Calculations on Nb3TaSi8 (C222) with PET-OMat-S (machine-learned potential) yield a G$_H$ of 123.6 GPa, a polycrystalline Young's modulus (Hill) of 299.2 GPa, an isotropic Poisson ratio (VRH) of 0.210, a longitudinal acoustic velocity (polycrystalline average) of 7.258 km s⁻¹, a shear sound speed (polycrystalline) of 4.395 km s⁻¹ and a Debye temperature from elastic constants of 589.0 K.